optB86b-vdW run on GeHf₅N₈ [Pm] (remark: doubtful) finished: hole effective mass (harmonic mean over directions) = 1.675 m_0
DFT-LDA run on SnC₃Si [R3m], under 4 GPa pressure finished: hole effective mass (harmonic mean over directions) = 0.424 m_0
GLLB-SC run on ZnInAlO₄ [Imma], -4.5% uniaxial deformation along [010] (remark: doubtful) finished: hole effective mass (harmonic mean over directions) = 2.220 m_0
r2SCAN meta-GGA run on Sc₂O₃ [C2/m], [001] axis strained by -3.6%, remaining dimensions unchanged finished: hole effective mass (harmonic mean over directions) = 2.228 m_0, uniaxial normal stress (compression negative) = -10.88 GPa
r2SCAN+D4 run on Mg₃CdZn₂O₆ [P3m1] finished: hole effective mass (harmonic mean over directions) = 1.276 m_0
PW91 run on cubic PbTiO₃ finished: hole effective mass (harmonic mean over directions) = 0.430 m_0
DFT (PBEsol) run on ordered Sn₀.₅Si₀.₅O₂ [P6₃] finished: hole effective mass (harmonic mean over directions) = 2.961 m_0
optB88-vdW run on GaAl₂As₃ [Imm2], -3.6% uniaxial deformation along [100] finished: hole effective mass (harmonic mean over directions) = 0.189 m_0